{"compound": "cubic magnesium hexafluorozirconate", "space_group": "Fm-3m", "method": "r²SCAN, of the electrons alone, at long wavelengths", "index of refraction": 1.399, "Δn": 0.000}
{"compound": "cubic sodium hexafluoroantimonate(V)", "space_group": "Fm-3m", "method": "r²SCAN, of the electrons alone, at long wavelengths", "index of refraction": 1.308, "Δn": 0.000}
{"compound": "trigonal rubidium hexafluorogermanate", "experimental value": "Rb2GeF6 (phase not stated): refractive index = 1.3961 (at 589 nm, middle principal value)", "method": "r²SCAN, of the electrons alone, at long wavelengths", "index of refraction": 1.439, "Δn": 0.015}
{"compound": "cubic ordered CsIn0.5Al0.5F3", "space_group": "Fm-3m", "method": "r²SCAN, of the electrons alone, at long wavelengths", "index of refraction": 1.620, "Δn": 0.000}